Simulation summary

crystal & case & method & remark & gas-phase mole fraction at the 1 Torr saturation temperature \\
\hline
gaseous Ga2(C4H7O3)2(Me)4 in the saturated vapor over solid Ga2(C4H7O3)2(Me)4 (C4H7O3 has SMILES COC(=O)C(C)[O-]) & crystal of discrete molecules, P21, 2 f.u. per primitive cell & PBE0-D4//rev-vdW-DF2 & the same calculation in rev-vdW-DF2 missed its lab check on differences between like compounds; melting and decomposition are ignored; this method overstates metal-organics' vapor pressures, on average over tenfold & 0.99 \\
gaseous LaC14H19O in the saturated vapor over solid La2(OtBu)2(C5H5)4 & molecular crystal, space group P21/c, 2 formula units per primitive cell, hypothetical packing copied from the Er analogue & rev-vdW-DF2 & this method missed its lab check on differences between like compounds; melting and decomposition are ignored; this method overstates metal-organics' vapor pressures, on average over tenfold; a very soft mode may overstate the entropy and pressure; this functional's sublimation energies depend on the pseudopotentials & 0.42 \\
gaseous Cd2Br4 in the saturated vapor over solid CdBr2 & layered structure, space group R-3m, 1 formula unit per primitive cell & r2SCAN+rVV10//rev-vdW-DF2 & the same calculation in rev-vdW-DF2 missed its lab check on differences between like compounds; melting and decomposition are ignored; the volume may be wrong, to judge by measurements & 0.0065 \\
gaseous Al2(C8H15N2)2(Et)4 in the saturated vapor over solid Al2(C8H15N2)2(Et)4 (C8H15N2 has SMILES CCC(C)N=C1CCC[N-]1) & crystalline molecular solid, P21/c symmetry, primitive-cell Z = 2 & PBE0-D4//rev-vdW-DF2 & the same calculation in rev-vdW-DF2 missed its lab check on differences between like compounds; melting and decomposition are ignored; this method overstates metal-organics' vapor pressures, on average over tenfold & 0.0062 \\